PBEsol gives calcium acetylide-III (C2/m, monoclinic) an energy of formation of 0.1 eV per atom. Experimentally, CaC2 (α) has a formation enthalpy of -62.8 kJ/mol (298 K).

HSE06@PBE predicts that Sn2Ge3SiN8 (Cm, monoclinic) has a theoretical smallest direct gap of 2.336 eV.

r2SCAN predicts that SnZnPF (P4/mmm, tetragonal) (remark: without LO-TO splitting) has a top optical phonon of 373 cm⁻¹.

PBEsol+D3(BJ) gives MgHg3Ge2Se8 (C2) (+1.6% biaxial strain in the (001) plane, other dimensions held) a hole mass (harmonic mean over directions) of 0.134 m_e, an energy relative to the unstrained cell of 4.361 meV/atom and a mean in-plane stress, positive in tension of 1.641 GPa.

SevenNet-l3i5+D3(BJ) (machine-learned potential) gives Sn2Pt2S7Se (Cm, monoclinic) (-1.5% strain applied along the [100] axis) a volume of 20 Å³ per atom.

PBEsol gives Ga4PAsSb2 (Cm, monoclinic) a lattice constant a of 13.63 Å, a lattice constant b of 4.127 Å, a lattice constant c of 7.142 Å, a density of 5.274 g/cm³, a mean distance to the nearest neighbour of 2.461 Å and a β of the conventional cell of 100.1 °.

PBE gives Sc2GaN3 (P-3m1, trigonal) (under biaxial strain of -2.25% in the (0001) plane, other dimensions fixed) an energy relative to the unstrained cell of 19.29 meV/atom and a mean in-plane stress, positive in tension of -12.88 GPa.

optB88-vdW gives WMoTe4 (P-6m2, hexagonal) (remark: doubtful) a mean electron mass of 0.90 electron masses.

PBE predicts that YBiAl2O6 (I-42m, tetragonal) has an energy of formation of -2.7 eV per atom.

PBE gives MgCd2BeTe4 (Cm, monoclinic) an energy of formation of -0.5 eV per atom.

PBEsol+D3 predicts that GeSiO4 (Cmmm, orthorhombic) (+2.4% uniaxial deformation along [100], cell otherwise fixed) has a theoretical smallest direct gap of 2.286 eV.

optB88-vdW predicts that SnGe (F-43m, cubic) has a volume of 31 Å³ per atom.

PBEsol predicts that Li3GaO3 (R32, rhombohedral) has a density of 2.432 g/cm³, a mean distance to the nearest neighbour of 1.802 Å, a lattice constant a of 10.28 Å, a lattice constant c of 3.099 Å and a mean distance from the Li site to its 2 nearest neighbours of 1.831 Å.

PBEsol gives Cs2PdC2 (P-3m1, trigonal) an elastic constant C33 of 226.8 GPa, an elastic constant C44 of 4.14 GPa and a Poisson's ratio (Hill average) of 0.324.

LDA gives rock-salt ZrN (Fm-3m) a density of states within about 0.2 eV of the Fermi level of 0.323 states/eV per atom and a mean Fermi velocity of 10.42 10⁵ m/s.

PBE+D3(BJ) predicts that InGaSe2 (R3m, rhombohedral) (cell parameters taken from InGaS2) (remark: without LO-TO splitting) has a top optical phonon of 288 cm⁻¹.

PBEsol gives MgHg2O3 (Cmc2_1, orthorhombic) a density of 8.497 g/cm³, a mean distance to the nearest neighbour of 2.058 Å, a lattice constant a of 10.64 Å, a lattice constant b of 6.218 Å, a lattice constant c of 5.595 Å and a mean distance from the Hg site to its 4 nearest neighbours of 2.269 Å.

PBEsol gives NiCoB2 (Pmn21) a density of states within about 0.2 eV of the Fermi level of 0.470 states/eV per atom.

PBEsol predicts that B3Sb2As (Imm2) (-1.5% biaxial strain in the (001) plane) has a volume of 16 Å³ per atom.

LDA+SOC gives Mo2NbN3 (P-6, hexagonal) (+1.5% strain applied along the [0001] axis) a theoretical band gap of 0.0 eV.

SCAN gives VTiSi2 (Pmmm) a density of states within about 0.2 eV of the Fermi level of 0.624 states/eV per atom and a mean Fermi velocity of 4.046 10⁵ m/s.

MACE-MPA-0 (machine-learned potential) gives LuYHg6 (R-3m, rhombohedral) a shear modulus (Hill average) of 10.71 GPa, a Young's modulus (Hill average) of 30.24 GPa, an elastic constant C11 of 80.97 GPa, an elastic constant C12 of 48.89 GPa, an elastic constant C13 of 41.75 GPa and an elastic constant C33 of 84.67 GPa.

PBEsol gives chalcopyrite copper indium diselenide (I-42d, tetragonal) (-1.5% biaxial strain parallel to (001)) a strain normal to the (001) plane of 1.971 %.

CHGNet 0.3.0 (machine-learned potential) gives BeAu2 (I4/mmm) (remark: doubtful: it relaxed to a cell whose proportions differ from the given one's by over 8%) a volume of 15 Å³ per atom.

PET-OMat-S (machine-learned potential) gives AuIn3 (I4/mmm, tetragonal) a volume of 24 Å³ per atom.

PBEsol predicts that wurtzite AlSb (P63mc) (-1.5% biaxial strain in the (0001) plane) (remark: doubtful) has a mean electronic relative permittivity of 11.58 and a long-wavelength refractive index (mean over directions) of 3.404. As measured, unstrained AlSb (zincblende, F-43m) has an electronic permittivity of 10.24 (from refractive index) and a refractive index of 3.4 (at 785 nm).

LDA predicts that CaAl2HfO6 (Imm2, orthorhombic) has a mean electron mass of 1.10 electron masses.

LDA gives TiAu2 (I4/mmm, tetragonal) (+0.8% biaxial strain parallel to (001)) a density of states within about 0.2 eV of the Fermi level of 0.706 states/eV per atom, a mean Fermi velocity of 1.562 10⁵ m/s and a largest spin moment on one atom of 0.000 μB.

PET-OMAD-S+D3(BJ) (machine-learned potential) gives Cd2AsCl (P3m1) (+1.2% biaxial strain in the (0001) plane) (remark: doubtful: it relaxed to a cell whose proportions differ from the given one's by over 8%) an energy relative to the unstrained cell of 1.754 meV/atom and a mean in-plane stress, positive in tension of 0.746 GPa.

r2SCAN predicts that PZT 50/50 (P4/mmm, tetragonal) (P4/mmm before relaxation) has an energy of formation of -2.6 eV per atom.

PBEsol predicts that Sr3HfTi2O9 (P-3m1) has a shear modulus (Hill average) of 109.5 GPa, a Young's modulus (Hill average) of 273.0 GPa, an elastic constant C11 of 322.2 GPa, an elastic constant C12 of 106.8 GPa and an elastic constant C13 of 113.8 GPa.

PBE gives Fe3Ni5 (Pmm2, orthorhombic) a volume of 11 Å³ per atom.